DFT results

r2SCAN gives a Zn atom (bonded to 4 O; 3.15 Å from the defect) at interstitial H (charge -1; as a hydroxyl; nearest metals Zn at 2.4 Å, Zn at 2.5 Å, Zn at 2.5 Å, Zn at 2.5 Å and In at 3.1 Å) in amorphous indium zinc oxide with an atomic In:Zn ratio of 1:2 (remark: such values missed their lab check; a learned potential made the glass; it may ionize in a larger cell; metals trap two of the electrons, and in HSE06 such forms are almost never as stable as charge +1; includes a lasting rearrangement of the glass) a ⁶⁷Zn NQCC (C_Q) of -14.1 MHz and an asymmetry parameter η of the electric field gradient tensor of 0.64.

r2SCAN gives Sr,Ta-codoped polar orthorhombic HfO2 (Pca2₁) with 6.25% Sr and 12.5% Ta on the cation sites (fully relaxed, one Hf26Ta4Sr2O64 special quasirandom structure (SQS), single-domain, x_1 along the long axis and x_3 along P, with P referenced to fluorite) (remark: not checked against measurements) an e33 of -1.20 C/m2, an e31 of -2.58 C/m2, an e32 of -1.73 C/m2, an e15 of -0.29 C/m2 and an e24 of 0.77 C/m2.

r²SCAN+rVV10 predicts that the band of the bend of OH bonded to two Hf (mixed with the rock of CH3 bonded to Si; the lower in wavenumber of 2 such; 2 modes per cell) at the reacting site after the step O-H* + SiMe3(NMe2) → O-SiMe3* + HNMe2 on amorphous HfO2 with 6.7 OH per nm² (1.2 nm² cell) (remark: not checked against measurements; one small patch, and a learned potential made the glass; the product may have lower forms) has an infrared intensity I⊥ (per cell, field perpendicular to the surface plane) of 31 km/mol.

HISS gives interstitial hydrogen close to the interface of a HfO2/SiO2 bilayer on (001)-oriented Si0.75Ge0.25 biaxially strained to the Si lattice constant (depth 1.3 Å into a-SiO2 above interface 1, the upper Si0.75Ge0.25(001) face, Si coordination 1 at charge +1 and 1 at charge -1) (remark: one site in one model; a metastable level in HSE06; its rebonding leaves an atom further out short of a bond; not converged with the cell's size; the same calculation in HSE06 missed its lab check) a defect transition level (+1/0) above EV of Si0.75Ge0.25 of 0.17 eV.